According to r2SCAN+SOC, the (001) tetragonal AuInTe2 surface [I-42m] (13.8 Å thick) has a specific surface energy of 0.09 J m⁻². According to SevenNet-0 (machine-learned potential), the (100) surface of Cs3AgF4 [Immm] (4.0 Å film) has a specific surface energy of 0.12 J m⁻². According to PET-OMat-S (machine-learned potential), the (100) surface of Hf2Co2In [P4/mbm] (10.6 Å film) has a specific surface energy of 1.63 J m⁻². At the r²SCAN level, the (11-20) rhombohedral Pb4SnS5 surface [R-3m] (4.2 Å thick) (remark: doubtful: it includes the strain energy of another functional's geometry) shows a specific surface energy of 0.17 J m⁻². At the rev-vdW-DF2 level, the (111) L12 TiAl3 surface (6.8 Å thick) (remark: doubtful: it includes the strain energy of another functional's geometry) shows a specific surface energy of 1.23 J m⁻². According to HSE12s, the (101) tetragonal Sc2Cu2Sn surface [P4/mbm] (9.3 Å thick) (remark: doubtful: it includes the strain energy of another functional's geometry) has a specific surface energy of 1.44 J m⁻². According to r²SCAN, the (100) tetragonal MgCd4S3Te2 surface [I-4m2] (4.3 Å thick) has a specific surface energy of 0.33 J m⁻². According to SevenNet-l3i5 (machine-learned potential), the (100) orthorhombic Ba3Sr2Pt surface [Immm] (8.8 Å thick) has a specific surface energy of 0.16 J m⁻². According to SCAN+rVV10, the (10-10) hexagonal Be3N2 surface [P6_3/mmc] (4.9 Å thick) (remark: doubtful: it includes the strain energy of another functional's geometry) has a specific surface energy of 1.92 J m⁻². At the GGA-PBEsol level, the (11-20) surface of Cr2AlC [R3m] (8.4 Å film) shows a specific surface energy of 2.89 J m⁻². At the r2SCAN+SOC level, the (100) surface of Ba2SrAg [Pnma] (8.5 Å film) (remark: doubtful: it includes the strain energy of another functional's geometry) shows a specific surface energy of 0.43 J m⁻². At the mBEEF level, the (100) orthorhombic Ca2LaIr surface [Pnma] (11.3 Å thick) (remark: doubtful: it includes the strain energy of another functional's geometry) shows a specific surface energy of 0.84 J m⁻². According to r²SCAN, the (11-20) hexagonal Ti4SbN2S surface [P-6m2] (4.8 Å thick) has a specific surface energy of 1.53 J m⁻². According to SCAN+rVV10, the (100) tetragonal CsLiMgS2 surface [I-4m2] (6.2 Å thick) (remark: doubtful: it includes the strain energy of another functional's geometry) has a specific surface energy of 0.77 J m⁻². At the HSE level, the (100) tetragonal LaAg2Al2 surface [I4/mmm] (6.7 Å thick) (remark: doubtful: it includes the strain energy of another functional's geometry) shows a specific surface energy of 1.21 J m⁻². At the MACE-MPA-0 (machine-learned potential) level, the (0001) rhombohedral Mg4IrCu2 surface [R-3m] (7.0 Å thick) shows a specific surface energy of 0.81 J m⁻². At the GGA-PBEsol level, the (110) tetragonal ordered Hf0.2Ti0.8C surface [I4/mmm] (6.6 Å thick) shows a specific surface energy of 1.87 J m⁻². At the BLYP level, the (110) surface of La2Ni [C2/m] (3.5 Å film) (remark: doubtful: it includes the strain energy of another functional's geometry) shows a specific surface energy of 0.79 J m⁻². At the r2SCAN+SOC level, the (10-10) trigonal Pd2Ag7 surface [P-31m] (4.3 Å thick) (remark: doubtful: it includes the strain energy of another functional's geometry) shows a specific surface energy of 1.27 J m⁻². According to HISS, the (100) tetragonal ScZn2Ga2 surface [I4/mmm] (3.9 Å thick) (remark: doubtful: it includes the strain energy of another functional's geometry) has a specific surface energy of 1.22 J m⁻². At the rSCAN level, the (100) tetragonal ordered Ga0.2Al0.8N surface [I-4] (3.5 Å thick) (remark: doubtful: it includes the strain energy of another functional's geometry) shows a specific surface energy of 3.73 J m⁻². At the LDA level, the (001) monoclinic LaGa3 surface [C2/m] (6.9 Å thick) (remark: doubtful: it includes the strain energy of another functional's geometry) shows a specific surface energy of 1.25 J m⁻². At the GGA-PBEsol level, the (110) surface of HfRuFeGa [F-43m] (4.3 Å film) shows a specific surface energy of 2.04 J m⁻². At the HSE level, the (001) surface of LaZnGa3 [P21/m] (11.4 Å film) (remark: doubtful: it includes the strain energy of another functional's geometry) shows a specific surface energy of 0.92 J m⁻².